Computed values

Task: estimate the r²SCAN-D4/SMD//B3LYP-D4 result for the aqueous oxidation of the Si-Si bond of SiH2(SiH3)-SiH3 (a cluster model of silicon) by HO2⁻ (4 further explicit waters, etchant at 1 mol/L, an alternative to the lowest path found, multistep oxidation) (remark: this method missed its lab check).
Answer: Gibbs energy barrier at 25 °C (largest rise from the reactants or any minimum reached first) 33.5 kJ/mol

Task: estimate the ωB97M-V/C-PCM//B3LYP-D4 result for the aqueous cleavage of the Al-P bond of Al(OH)2(H2O)-PH2 (a cluster model of AlP) by H3PO4 (3 further explicit waters, etchant at 1 mol/L, a path on which the metal first binds the new group) (remark: this method missed its lab check; the metal has fewer neighbors than in many solids, so may react far more easily than its film; the metal may hold too few waters; ωB97M-V's barriers on metals are below measured ones).
Answer: Gibbs energy barrier at 25 °C (largest rise from the reactants or any minimum reached first) 34.5 kJ/mol and log10 of the Eyring rate per bond in s⁻¹ (25 °C, 1 mol/L of etchant) 6.7